Simulation summary

the aqueous oxidation of the Si-Si bond of SiF2-Si on an edge of a ten-atom cage cut from silicon and capped with H, as on a (100) face (a cluster model of silicon) by ClO⁻, 3 further explicit waters, etchant at 1 mol/L, one-step oxidation | ωB97M-V/SMD//B3LYP-D4 (remark: this method missed its lab check; rough, as its top isn't a saddle; only the oxidant's O transfer was searched, and its Cl transfer may be much faster) | gas-phase electronic contribution to the activation free energy at 25 °C -100.8 kJ mol⁻¹ | continuum solvation contribution to the Gibbs energy of activation at 25 °C 57.6 kJ mol⁻¹ | ZPE correction to the activation free energy at 25 °C 13.4 kJ mol⁻¹ | thermal enthalpy term in the activation free energy at 25 °C -1.8 kJ mol⁻¹ | entropy term (-TΔS) of the free energy barrier at 25 °C 64.3 kJ mol⁻¹
O-O-bond-conserving cleavage of the Si-N bond of Si(NHSiH$_3$)$_2$(OH)-NHSiH$_3$ by H$_2$O$_2$ in water (cluster model of silicon nitride), 3 further explicit waters, etchant at 1 mol/L, associative path | ωB97M-V/SMD//B3LYP-D4 (remark: this method missed its lab check; ωB97M-V's Si-N barriers are far below those from measured etch rates) | gas-phase electronic contribution to the activation free energy at 25 °C -31.4 kJ mol⁻¹ | continuum solvation contribution to the Gibbs energy of activation at 25 °C 56.5 kJ mol⁻¹ | ZPE correction to the activation free energy at 25 °C 11.0 kJ mol⁻¹ | thermal enthalpy term in the activation free energy at 25 °C -4.2 kJ mol⁻¹ | entropy term (-TΔS) of the free energy barrier at 25 °C 63.2 kJ mol⁻¹
the aqueous cleavage of the Si-O bond of Si(OSi(OH)3)F2-OSi(OH)3 (a cluster model of SiO2) by HF2⁻, 3 further explicit waters, etchant at 1 mol/L, associative path | ωB97M-V/SMD//B3LYP-D4 (remark: this method missed its lab check) | gas-phase electronic contribution to the activation free energy at 25 °C 62.4 kJ mol⁻¹ | continuum solvation contribution to the Gibbs energy of activation at 25 °C -42.6 kJ mol⁻¹ | ZPE correction to the activation free energy at 25 °C 1.9 kJ mol⁻¹ | thermal enthalpy term in the activation free energy at 25 °C -4.5 kJ mol⁻¹ | entropy term (-TΔS) of the free energy barrier at 25 °C 10.0 kJ mol⁻¹
Si–Si bond oxidation in SiH$_2$(OH)-SiH$_3$ (Si cluster model) by aqueous ClO⁻, 3 further explicit waters, etchant at 1 mol/L, one-step oxidation | ωB97M-V/SMD//B3LYP-D4 (remark: this method missed its lab check; only the oxidant's O transfer was searched, and its Cl transfer may be much faster) | gas-phase electronic contribution to the activation free energy at 25 °C -83.9 kJ mol⁻¹ | continuum solvation contribution to the Gibbs energy of activation at 25 °C 52.2 kJ mol⁻¹ | ZPE correction to the activation free energy at 25 °C 13.0 kJ mol⁻¹ | thermal enthalpy term in the activation free energy at 25 °C -2.9 kJ mol⁻¹ | entropy term (-TΔS) of the free energy barrier at 25 °C 58.6 kJ mol⁻¹